DFT results

r²SCAN run on KNbWO6 [Imma] finished: calculated bandgap = 3.17 eV
rev-vdW-DF2 run on Pt₄S₃Se₅ [P3m1], +1.5% shear strain between [0001] and [1-100] finished: mean nearest-neighbour distance = 2.480 Å, shortest Se–neighbor distance in the first coordination shell = 2.508 Å, longest Se bond length in the first coordination shell = 2.526 Å
GGA-PBEsol run on Ti2VC3 [Immm], +1% biaxial strain in the (100) plane finished: a = 2.974 Å, unit cell dimension b = 4.274 Å, lattice parameter c = 9.077 Å, ρ_calc = 5.259 g/cc, mean nearest-neighbour distance = 2.110 Å, shortest Ti–neighbor distance in the first coordination shell = 2.125 Å
MACE-MPA-0 (machine-learned potential) run on InAl4As4Sb [Imm2], -2.4% uniaxial strain along [100] finished: ΔE vs. the undeformed cell = 3.679 meV atom⁻¹, uniaxial normal stress (compression negative) = -1.922 GPa